HISS + transition-state theory with a kT/h prefactor predicts that a Si dangling bond (backed by three Si, a model of the Pb1 centre) near the interface of SiO2 on (001) silicon (model 3) (1.0 Å into the Si from interface 1, total charge 0, reaction: Si-H → bare Si + H in a nearby bond) (remark: one path at one site in one model; the same calculation in HSE06 missed its lab check) has a log10 of the zero-point-corrected forward rate per second (at 125 °C) of -22.6, a log10 of the zero-point-corrected forward rate per second (at 400 °C) of -7.9, a log10 of the zero-point-corrected reverse rate per second (at 125 °C) of 5.2 and a log10 of the zero-point-corrected reverse rate per second (at 400 °C) of 8.6.